Calculated properties

AlB2-type HfB2 (P6/mmm)
functional: r2SCAN+rVV10
enthalpy of formation: -1.09 eV per atom
experiment: formation enthalpy = -336.1 kJ/mol (298 K)

RbBiZnTe₃ (Cmcm)
functional: HSE06+D3
enthalpy of formation: -0.64 eV per atom

Ca₂NdTaO₆ (Pc)
functional: r²SCAN
enthalpy of formation: -3.44 eV per atom

ErPdSn (P6̄2m)
functional: r²SCAN
enthalpy of formation: -0.99 eV per atom

CuZn₂GaS₄ (I4̄2m)
functional: r²SCAN
enthalpy of formation: -0.84 eV per atom

Y₂ScN₃ (P3̄m1)
functional: r2SCANh
enthalpy of formation: -2.00 eV per atom

ScRh18Zn10B8 (P4/mbm)
functional: r²SCAN
enthalpy of formation: -0.48 eV per atom

Ba₈Sr₇Bi₈In₈ZrO₄₈ (P1)
functional: B3LYP
enthalpy of formation: -2.02 eV per atom

Li3ScBr6 (C2)
functional: r2SCAN+rVV10
enthalpy of formation: -1.83 eV per atom

TiNb₂N (P4/nmm)
functional: r²SCAN
enthalpy of formation: -0.85 eV per atom

PbOs₂O₆ (P3̄1m)
functional: r²SCAN
enthalpy of formation: -1.16 eV per atom

NiAuSb₄ (P2₁/c)
functional: r²SCAN
enthalpy of formation: -0.12 eV per atom

Ra₈HfZr₇O₂₄ (I4/mmm)
functional: r²SCAN
enthalpy of formation: -3.52 eV per atom

Rb₂Pt(CN)₄ (Imma)
functional: r²SCAN
enthalpy of formation: -0.27 eV per atom

A-site-ordered perovskite YCu₃Fe₄O₁₂
functional: r²SCAN
enthalpy of formation: -1.59 eV per atom

CuTi₂O₅ (C2/c)
functional: r2SCAN+U
enthalpy of formation: -2.62 eV per atom

CoPt3Si8 (Pm-3m)
functional: LDA
enthalpy of formation: -0.55 eV per atom

TmNb₂B₆ (P6/mmm)
functional: r²SCAN
enthalpy of formation: -0.81 eV per atom

FeZrSbO6 (P312)
functional: HSE06
enthalpy of formation: -2.19 eV per atom

La₃Si (Pnma)
functional: r²SCAN
enthalpy of formation: -0.45 eV per atom

Ba₃Sc₂TiO₈ (P4/mmm), NM calculation
functional: r²SCAN
enthalpy of formation: -3.40 eV per atom

Sc4Tc6Si8C (P1), no spin
functional: r²SCAN
enthalpy of formation: -0.70 eV per atom

Sr7CaMn4Fe4O24 (R3m)
functional: r2SCAN+U
enthalpy of formation: -2.37 eV per atom

Y₂O₂(O₂) (C2/m)
functional: HSE06
enthalpy of formation: -3.08 eV per atom

Mg₂WMoO₆ (P1)
functional: r2SCAN+U
enthalpy of formation: -2.44 eV per atom

TaSb3O7 (C2221)
functional: HSE06
enthalpy of formation: -1.66 eV per atom

MgIrB (P6222)
functional: r2SCAN+rVV10
enthalpy of formation: -0.48 eV per atom

MgZn15Ti16O48 (R3)
functional: HSEsol
enthalpy of formation: -2.62 eV per atom

Ba₇MgGe₈O₂₄ (P1)
functional: HSE06
enthalpy of formation: -2.31 eV per atom

Sc10NS13 (Pm), no spin
functional: r²SCAN
enthalpy of formation: -2.14 eV per atom

Ni₅Cu₄ (I4/mmm)
functional: r²SCAN
enthalpy of formation: 0.06 eV per atom

CaSiO₃-walstromite
functional: HSE06
enthalpy of formation: -3.12 eV per atom
experiment: formation enthalpy = -3.388 eV/atom (wollastonite, 298 K)